Au₃Al₂(100) (Pnma), d_slab = 17.9 Å
functional: MS-B86bl
remark: doubtful: it includes the strain energy of another functional's geometry
γ_surf: 1.28 J m⁻²

ScZn2Ge (P4/mmm), neutral H interstitial, 32-atom cell
functional: r2SCAN meta-GGA
maximum change in position of a host atom: 0.176 angstrom

TaNb₃Ru (Cm)
functional: r²SCAN+D3(BJ)
remark: doubtful: it includes the strain energy of another functional's geometry
energy of mixing ΔE_mix (reference states: Nb₄Ru and Ta₄Ru, both in space group R3̄m): 17.07 meV atom⁻¹

LaY₃O₆ (R3), neutral La vacancy, relative to the pure elements, supercell of 70 atoms
functional: DFT-LDA
remark: doubtful: it includes the strain energy of another functional's geometry
E_f: 12.88 eV

ScBiTe₃, neutral Sc on the Bi site in a sheet, periodic cell with 35 atoms
functional: HISS
remark: doubtful
electron affinity χ: 4.76 eV

Li₃Nb₂VCo₃Al₃ (Cc)
functional: PET-OMat-S (machine-learned potential)
θ_D from elastic constants: 485.1 K

Ta₂S, nanosheet
functional: r2SCAN meta-GGA
lattice constant a: 3.317 angstrom
vertical distance between the top and bottom atoms: 6.929 angstrom

VMo3Ga2C2 (P3m1), neutral Mo vacancy (site 2 of 3), 32-atom cell, from the pure elements
functional: GGA-PBEsol
E_f: 1.34 eV